First-principles data

Q: What does PBE+rVV10L give for rhombohedral TiAl₂NbCo₈ (R3m, no. 160)?
A: The N(E) within ~0.4 eV of E_F is 1.262 states/eV per atom, the spin polarization around the Fermi energy is -34.48 % and the largest on-site spin moment is 1.029 Bohr magnetons.